DFT results

At the r²SCAN level, the recoil ejection of SiH from the surface of 4H-SiC(0001) with one H on each top Si atom (kick 25° from the outward normal at a random open azimuth to the group SiH as a whole, which has 3 Si-C bonds to the surface and whose Si lies 1.49 Å below the highest atom, 0.98 nm² cell at 0 K) (remark: Bader's method divides the host's own bonds unreliably) shows a net atomic charge from Bader analysis of the Si atom about to be kicked of 2.69 e and an avg. Bader charge (bonded C neighbors, pre-kick) of -2.73 e.

According to r²SCAN, the recoil ejection of Si2HCl3 from the surface of clean Si(100)-p(2×2) buckled-dimer surface after addition of 6.8 HCl per nm² (center-of-mass impulse on Si2HCl3 along the outward normal, with its Si atom 3.16 Å below the highest atom and 2 Si-Si bonds to the substrate, cell area 1.18 nm², T = 0 K) (remark: Bader's method divides the host's own bonds unreliably) has a net atomic charge from Bader analysis of the Si atom about to be kicked of 0.79 e and an avg. Bader charge (bonded Si neighbors, pre-kick) of 0.04 e.